Task: estimate the PBEsol+DMFT at 600 K, paramagnetic result for Th₃Cr₂N₆ (No. 139).
Answer: equal-time local moment from DMFT 2.49 μB, long-time μ_loc (DMFT) 1.85 μB and DMFT spectral gap in the paramagnetic state 0.0 eV

Q: What does r2SCAN+rVV10 give for the (310) surface of Ni3CdZn4 (I-42m) (no spin) (remark: perhaps lowered by a distortion)?
A: The E_surf is 0.28 J/m².